Calculated properties

ClPZr in P-4m2, under 0.5 GPa by HSE06 -> calculated lowest direct bandgap 1.598 eV
AsGa4PSb2 in Pm by PBEsol (remark: doubtful: the gap is so narrow that the bands may be crossed or inverted) -> calculated lowest direct bandgap 0.108 eV